| Compound | Case | Functional | Remark | Shortest bond length Cu-Cu [Å] | Longest bond length Cu-Cu [Å] | Bond length Cu-F (to the adsorbate) [Å] |
|---|---|---|---|---|---|---|
| bare Cu(111) slab | surface Cu atom (bonded to 9 Cu, and to F of the adsorbate; level with the adsorbate-free surface's top heavy atom; one of 7 alike) beside reacted BrF3 (split into Br (on Cu) and 3 × F (on Cu)), surface coverage 1.14 nm⁻² | r2SCAN+rVV10 | other products may be lower | 2.44 | 2.58 | 2.08 |